Simulation summary

[PBEsol on HSE06 geometries] α-gallium nitride, fluorine–fluorine complex (F_{i}–F_{i}), charge -1, spin 1/2, about Cs symmetry, nucleus: Ga with 4 N at 1.92 to 1.95 Å, 4.02 Å from the atom with the most spin, mean of 2 alike: quadrupole coupling eQVzz/h of ⁶⁹Ga = -4.36 MHz, net spin on the atom (in its Voronoi cell) = 0.002 electrons
[HSE06] monoclinic InGaZnO4 (IGZO) (space group P2/m), zinc–nitrogen complex (Zn_{Ga}–N_{O}), Ga and Zn ordered in rows, charge +1, spin 1/2, on the O site with 2 Ga and 2 Zn at a mean 1.99 Å, about Cs symmetry, nucleus: Ga with 3 O at 1.84 Å and 1 N at 1.88 Å, 1.88 Å from the atom with the most spin (remark: this charge is never the stable one): quadrupole coupling eQVzz/h of ⁶⁹Ga = 16.1 MHz, field-gradient asymmetry η = 0.13, net spin on the atom (in its Voronoi cell) = 0.001 electrons, net s spin on the atom (in its PAW sphere) = -0.004 electrons, net p spin on the atom (in its PAW sphere) = -0.005 electrons, net d spin on the atom (in its PAW sphere) = 0.005 electrons
[r2SCAN on HSE06 geometries] beta-gallium(III) oxide (space group C2/m), phosphorus on the oxygen site (P_{O}), charge 0, spin 1/2, on the O site with 3 Ga at a mean 1.91 Å, about Cs symmetry, nucleus: Ga with 3 O at 1.83 to 1.84 Å and 1 P at 2.20 Å, 2.2 Å from the atom with the most spin (remark: this charge is never the stable one): quadrupole coupling eQVzz/h of ⁶⁹Ga = 6.91 MHz, net spin on the atom (in its Voronoi cell) = 0.008 electrons